Calculated properties

crystal  system  theory  remark  activation energy from the adsorbed state [eV]  saddle-point energy relative to the separated-reactant asymptote [eV]  energy barrier for the reverse reaction [eV]  overall activation energy (maximum energy increase from any state to any subsequent state) [eV]
α-cristobalite SiO2(101) with 4.9 single silanols per nm²  etch step (*O)3Si(NH2) + HCl(g) → (*O)2SiCl(NH2) + *OH (HCl breaking the Si-O back bond), 1.63 nm² cell  HSE06-D3(BJ)//r2SCAN+rVV10 with a ωB97M-V cluster correction  r2SCAN+rVV10 missed its lab check on barriers  1.52  1.13  0.08  1.52